Q: What does hybrid DFT (HSE06) give for copper tantalum niobium sulfide (Cu15TaNb4S20) (No. 81)?
A: The calculated band gap is 2.7 eV.

Task: estimate the hybrid DFT (HSE06) result for rubidium calcium mercury fluoride (Rb2CaHgF6) (No. 11).
Answer: calculated band gap 4.4 eV

Q: What does hybrid DFT (HSE06) give for gallium hafnium oxide (Ga4Hf3O12) (No. 12)?
A: The calculated band gap is 5.1 eV.

Q: What does r2SCAN+U give for AsCuNiO4 (No. 63)?
A: The calculated band gap is 0.4 eV.

Task: estimate the hybrid DFT (HSE06) result for C40Ge3Si37 (No. 8).
Answer: calculated band gap 2.9 eV

Q: What does hybrid DFT (HSE06) give for Ca3CdZnAs2S2 (R3m)?
A: The calculated band gap is 1.6 eV.

Q: What does hybrid DFT (HSE06) give for Al3FeO24Pb4Sr4V4 (No. 215)?
A: The calculated band gap is 2.2 eV.

Task: estimate the r2SCAN+rVV10 result for yttrium gallium selenide (Y4GaSe8) (No. 216).
Answer: calculated band gap 0.0 eV

Task: estimate the DFT (r2SCAN) result for lanthanum bismuth gallium oxide (La3Bi2Ga3O12) (No. 142).
Answer: calculated band gap 3.7 eV

Task: estimate the DFT (r2SCAN) result for C4RbSe8Ta8 (No. 164).
Answer: calculated band gap 0.0 eV

Q: What does r2SCANh give for Ga7In6P14Sb (No. 146)?
A: The calculated band gap is 0.8 eV.

Task: estimate the hybrid DFT (HSE06) result for Li2Mg2GeTe (R-3m).
Answer: calculated band gap 1.1 eV